{"compound": "Mg3CdO4", "space_group": "I4/mmm", "method": "HSE", "calculated Eg [eV]": 2.81}
{"compound": "LiInP2Se6", "space_group": "P-31c", "method": "r2SCAN+rVV10", "bulk modulus K [GPa]": 26}
{"compound": "Na4NbAlAs4", "space_group": "I222", "method": "r²SCAN", "enthalpy of formation [eV per atom]": -0.62}
{"compound": "ScHf2N3", "space_group": "P-3m1", "method": "r²SCAN", "bulk modulus K [GPa]": 256}
{"compound": "Ir19Al18Si24", "space_group": "I4/mmm", "method": "r²SCAN", "bulk modulus K [GPa]": 182}
{"compound": "LaCO", "space_group": "C2/m", "method": "r2SCAN+rVV10", "calculated minimum direct band gap [eV]": 3.36}
{"compound": "wolframite NiWO4", "method": "r2SCAN+rVV10", "modulus of elasticity in shear [GPa]": 78, "elastic modulus [GPa]": 204}
{"compound": "PbNiO3", "space_group": "R-3", "method": "HSE", "volume per atom [Å^3/atom]": 11.9}
{"compound": "CdZn7Se8", "space_group": "F-43m", "method": "HSE", "calculated Eg [eV]": 2.22}
{"compound": "YbCo7F16", "space_group": "C2", "method": "r2SCAN+U", "volume per atom [Å^3/atom]": 11.2}
{"compound": "Tm3YBi4", "space_group": "Pm-3m", "method": "r²SCAN", "enthalpy of formation [eV per atom]": -1.05}
{"compound": "HgCd7Te8(110) surface", "space_group": "F-43m", "method": "HSE06, as a correction to r2SCAN+rVV10", "HSE06 ionization potential [eV]": 5.65, "hybrid-functional (HSE06) electron affinity at the most stable facet [eV]": 4.26}